Simulation summary

Ba₅Ga₄Se₁₀ [Cmme]; r²SCAN; bulk modulus: 37 GPa